DFT results

Crystal; Symmetry; Functional; Bulk elastic modulus [GPa]
Mg₂Os₂O₇; I4₁22; r2SCAN meta-GGA; 163